First-principles data

Within vdW-DF2, fcc iridium (biaxially strained by -1.6% in the (111) plane) is found to have a ρλ perpendicular to the c-axis of 3.923 10⁻¹⁶ Ω m², a ρ × λ parallel to the c axis of 3.760 10⁻¹⁶ Ω m², a strain energy per atom of 15.26 meV per atom and a mean in-plane stress σ_∥ (positive = tensile) of -10.00 GPa.

η-Ti3N2 was studied in PBEsol, where its ρλ perpendicular to the c-axis equals 24.25 10⁻¹⁶ Ω m², its ρ × λ parallel to the c axis equals 18.78 10⁻¹⁶ Ω m², its Poisson's ratio (Hill) equals 0.300, its speed of sound (longitudinal, polycrystalline) equals 8.154 km/s, its polycrystalline shear wave velocity equals 4.355 km/s and its Debye temperature (elastic) equals 652.5 K.